DFT results

Formula  Space group  Case  Method  Result
Ba2H3Br  P-3m1  +1.5% shear strain between [11-20] and [1-100]  r²SCAN  E(ε) − E(0) 0.323 meV/atom; τ 0.316 GPa
ordered Mg$_{0.25}$Cd$_{0.75}$S$_{0.75}$Se$_{0.25}$  P3m1  +2.4% biaxial strain in the (0001) plane  AM05  E(ε) − E(0) 7.881 meV/atom; mean in-plane stress σ$_∥$ (positive = tensile) 2.075 GPa
KAlSbH  R3m  +2% biaxial strain in the (0001) plane  WC  E(ε) − E(0) 5.219 meV/atom; mean in-plane stress σ$_∥$ (positive = tensile) 1.581 GPa
AgCuAl2O4  P-6m2  +1% biaxial strain in the (0001) plane, other dimensions held  PBEsol  E(ε) − E(0) 1.893 meV/atom; mean in-plane stress σ$_∥$ (positive = tensile) 3.687 GPa
SrRu2O6  P-31m  -3% biaxial strain in the (0001) plane  PET-MAD-S 1.6+D3(BJ) (machine-learned potential)  E(ε) − E(0) 18.99 meV/atom; mean in-plane stress σ$_∥$ (positive = tensile) -7.455 GPa
ordered MgSiP$_{0.5}$Sb$_{0.5}$As  C2  +3% biaxial strain in the (001) plane, other dimensions held  MACE-MPA-0 (machine-learned potential)  E(ε) − E(0) 19.45 meV/atom; mean in-plane stress σ$_∥$ (positive = tensile) 3.957 GPa
Mg$_2$AgInSe$_4$  I$\bar{4}$2m  -1.5% biaxial strain in the (100) plane  r²SCAN  E(ε) − E(0) 1.679 meV/atom; mean in-plane stress σ$_∥$ (positive = tensile) -0.668 GPa
ordered Mg$_2$Ta$_{0.5}$Nb$_{0.5}$N$_3$  Cm  +2.4% biaxial strain in the (100) plane, other dimensions held  PBEsol  E(ε) − E(0) 11.67 meV/atom; mean in-plane stress σ$_∥$ (positive = tensile) 5.709 GPa
anatase-type ZrO$_2$  -  +2.4% biaxial strain in the (110) plane, other dimensions held  PET-OMat-S (machine-learned potential)  E(ε) − E(0) 17.96 meV/atom; mean in-plane stress σ$_∥$ (positive = tensile) 7.870 GPa
tetragonal SrHfO$_3$  I4/mcm  -1.5% biaxial strain in the (110) plane  optB88-vdW  E(ε) − E(0) 7.629 meV/atom; mean in-plane stress σ$_∥$ (positive = tensile) -6.078 GPa
ordered Ga$_{0.25}$Al$_{0.75}$N  P$\bar{4}$3m  +1.5% biaxial strain in the (001) plane  r²SCAN  E(ε) − E(0) 4.064 meV/atom; mean in-plane stress σ$_∥$ (positive = tensile) 4.089 GPa
AgInTe$_2$  I$\bar{4}$2m  +1% biaxial strain in the (110) plane  PBEsol  E(ε) − E(0) 0.938 meV/atom; mean in-plane stress σ$_∥$ (positive = tensile) 0.443 GPa
β-Ga$_2$Se$_3$  -  +1.5% biaxial strain in the (010) plane  r²SCAN  E(ε) − E(0) 3.030 meV/atom; mean in-plane stress σ$_∥$ (positive = tensile) 1.246 GPa
ordered Ba$_{0.25}$Sr$_{0.5}$Ca$_{0.25}$Te  P2/m  +1% biaxial strain in the (100) plane  PET-OMAD-S+D3(BJ) (machine-learned potential)  E(ε) − E(0) 1.170 meV/atom; mean in-plane stress σ$_∥$ (positive = tensile) 0.529 GPa
Ti$_2$InC MAX phase  -  +1.2% biaxial strain in the (10-10) plane  PET-OMat-S (machine-learned potential)  E(ε) − E(0) 3.476 meV/atom; mean in-plane stress σ$_∥$ (positive = tensile) 3.034 GPa
cubic BP  -  -3.6% biaxial strain in the (111) plane, other dimensions held  SOGGA  E(ε) − E(0) 47.73 meV/atom; mean in-plane stress σ$_∥$ (positive = tensile) -19.81 GPa
Ca$_3$SiO  Imma  -2.4% uniaxial strain along [010]  r²SCAN  E(ε) − E(0) 4.991 meV/atom; uniaxial stress σ (positive in tension) -3.281 GPa
AlSb  -  +0.75% shear strain between [110] and [001]  LDA  E(ε) − E(0) 0.189 meV/atom; τ 0.285 GPa
MgBiO$_3$  R$\bar{3}$  +1% biaxial strain in the (10-10) plane  LDA  E(ε) − E(0) 1.837 meV/atom; mean in-plane stress σ$_∥$ (positive = tensile) 2.179 GPa
Cs$_3$PS$_3$  R3m  +0.75% uniaxial strain along [1-100]  PBEsol  E(ε) − E(0) 0.079 meV/atom; uniaxial stress σ (positive in tension) 0.102 GPa
Pt5GaP  P4/mmm  -1.5% uniaxial strain along [110]  SevenNet-l3i5 (machine-learned potential)  E(ε) − E(0) 2.160 meV/atom; uniaxial stress σ (positive in tension) -3.084 GPa
InN  F-43m  +1.6% biaxial strain in the (001) plane, other dimensions held  AM05  E(ε) − E(0) 6.705 meV/atom; mean in-plane stress σ$_∥$ (positive = tensile) 4.059 GPa
Cu2HgGeS2Te2  C2  +2% biaxial strain in the (010) plane  r²SCAN  E(ε) − E(0) 3.923 meV/atom; mean in-plane stress σ$_∥$ (positive = tensile) 1.297 GPa
trigonal Se  -  +1.5% biaxial strain in the (0001) plane  rev-vdW-DF2  E(ε) − E(0) 0.786 meV/atom; mean in-plane stress σ$_∥$ (positive = tensile) 0.401 GPa
α-AlAsO$_4$  -  +0.75% biaxial strain in the (0001) plane  PET-OMat-S (machine-learned potential)  E(ε) − E(0) 0.312 meV/atom; mean in-plane stress σ$_∥$ (positive = tensile) 0.457 GPa
WZ GaAs  -  -0.5% biaxial strain in the (11-20) plane  r²SCAN  E(ε) − E(0) 0.647 meV/atom; mean in-plane stress σ$_∥$ (positive = tensile) -0.816 GPa
ordered In$_{0.5}$Al$_{1.5}$NAs  P3m1  +3.6% shear strain between [1-100] and [11-20]  MACE-MPA-0 (machine-learned potential)  E(ε) − E(0) 1.685 meV/atom; τ 0.844 GPa
ordered Ge$_{0.5}$Si$_{0.5}$C  P$\bar{4}$m2  +1.2% biaxial strain in the (001) plane  PET-OMAD-S (machine-learned potential)  E(ε) − E(0) 3.632 meV/atom; mean in-plane stress σ$_∥$ (positive = tensile) 4.296 GPa
Ge$_{13}$C  I$\bar{4}$m2  -2% biaxial strain in the (001) plane  HISS  E(ε) − E(0) 9.310 meV/atom; mean in-plane stress σ$_∥$ (positive = tensile) -3.721 GPa
3R-InSe  -  -1.6% uniaxial strain along [11-20]  LDA  E(ε) − E(0) 1.327 meV/atom; uniaxial stress σ (positive in tension) -0.956 GPa
Cu$_2$O  Pn$\bar{3}$m  +3% biaxial strain in the (110) plane  rigid-ion Morse (force field)  E(ε) − E(0) 5.670 meV/atom; mean in-plane stress σ$_∥$ (positive = tensile) 2.494 GPa
LuScAu$_2$O$_6$  P2/m  +4.5% biaxial strain in the (100) plane, other dimensions held  PBEsol  E(ε) − E(0) 60.60 meV/atom; mean in-plane stress σ$_∥$ (positive = tensile) 14.67 GPa